First-principles data

As2In6NP3 in Cm, neutral In vacancy (site 1 of 6), 36-site supercell | r2SCAN+D3(BJ)-ATM | calculated highest occupied to lowest unoccupied eigenvalue gap: 0.000 eV
Cu2MgSc in P6_3/mmc | PET-OMat-S (machine-learned potential) (remark: without LO-TO splitting) | top zone-centre optical mode: 295 1/cm
Hf2Se3TaTe3 in Cm, two-dimensional crystal, 2-layer-thick film | r2SCAN+D3(BJ) | average DOS within approximately ±0.2 eV of the Fermi level: 0.361 states/eV per atom
pyrochlore indium disilicate, Hg substitutional on In, 1-in-8 replacement | mBJ | cell spin magnetic moment: 1 μB | maximum site-projected spin moment: 0.169 μB
Ba3CrNb2O9 in P-3m1 | GGA-PBEsol | total magnetic moment per atom: 0.13 μB/atom
NbWV2S8 in P3m1, neutral Li interstitial, 36-atom cell, from the pure elements | rVV10 | energy of formation: -2.23 eV
Pb2STe in R3m, (11-20) facet, 6.4 Å slab | GGA-PBEsol | specific surface energy: 0.33 J/m2
NiAs-type molybdenum mononitride in P6_3/mmc | PBEsol+DMFT | calculated band-gap energy: 0.00 eV [measured: MoN (phase not stated): band gap = 0 eV (a metal, no gap)]
Sc6MoAs2 in P-62m | TM | average DOS within approximately ±0.2 eV of the Fermi level: 0.618 states/eV per atom
lithium cyanamide in I4/mmm, (100) facet, 7.3 Å slab | LDA | calculated band-gap energy: 3.58 eV
Ba2Ni2Rh in R-3m | r²SCAN | calculated band-gap energy: 0.00 eV
OSc2Sn2Ti2 in I4/mmm, (100) facet, 8.2 Å slab | r²SCAN | calculated band-gap energy: 0.00 eV
tetragonal CuO2Sr, Ba substitutional on Sr, 1-in-8 replacement | r2SCAN+SOC | average DOS within approximately ±0.4 eV of the Fermi level: 0.184 states/eV per atom
Pd2Si in P31m, Ge substituting for Pd (4-fold site), 1 in 18 | rev-vdW-DF2 (remark: doubtful: it includes the strain energy of another functional's geometry) | substitution energy: 2.96 eV
Ba3CaSe3Te in Amm2 | HSE | average distance from Te to its 6 nearest neighbors: 3.355 Å
CuYZn in P31m, Cd substitutional on Zn, 1-in-9 replacement | HSE | average DOS within approximately ±0.4 eV of the Fermi level: 0.580 states/eV per atom
Ga4P3Sb in I-42m | HSE | calculated largest gap near EF: 1.623 eV | calculated highest occupied to lowest unoccupied eigenvalue gap: 1.623 eV
Hg3Se4Zn in I-42m, (100) facet, 12.0 Å slab | GGA-PBEsol | specific surface energy: 0.46 J/m2
Pd2Pt4V in C2/m, (110) facet, 3.5 Å slab | HSE (remark: doubtful: it includes the strain energy of another functional's geometry) | specific surface energy: 1.83 J/m2
AsIrTe in P2_1/c, (001) facet, 12.4 Å slab | HSE | electron affinity (EA): 4.48 eV
AgGa2Sc8 in C2/m, (110) facet, 4.4 Å slab | LDA | average DOS within approximately ±0.2 eV of the Fermi level: 1.573 states/eV per atom
AsHf4P2Sb in P-6m2, (11-20) facet, 5.6 Å slab | r²SCAN | work function: 4.07 eV
Mo3S2Se4, sheet | GGA-PBEsol (remark: doubtful) | ionisation energy: 5.32 eV
B3W2 in Imm2, neutral W vacancy (10-fold site), B-rich environment, 25 atoms per supercell | SevenNet-l3i5 (machine-learned potential) | energy of formation: 0.74 eV